According to optB86b-vdW, S_Bi (site 2 of 2) in Ga4Bi3Sb in I4mm (substitution level 1/12) (remark: doubtful: it includes the strain energy of another functional's geometry) has a substitution energy of -0.86 eV. According to SevenNet-0 (machine-learned potential), Sb_S (next to 3 Cr and 1 Cu) in CuAlCr4S8 in I-4m2 (substitution level 1/16) has a substitution energy of 2.29 eV. At the LDA level, In_Pb in rock-salt PbTe in Fm-3m (substitution level 1/16) (remark: doubtful: it includes the strain energy of another functional's geometry) shows a substitution energy of 0.36 eV. At the r²SCAN level, Au_Mg in CaMgHf2P4 in P4/mmm (substitution level 1/8) (remark: doubtful) shows a substitution energy of 2.19 eV.